First-principles data

Y at the [001] Σ13 (320) symmetric tilt grain boundary in fcc Cu, replacing the least crowded copper atom, one solute atom for every 0.69 nm² / DFT (r2SCAN) (remark: this method missed its lab check) / segregation energy from substitutional solution in bulk copper (negative when the solute is bound) -1.82 eV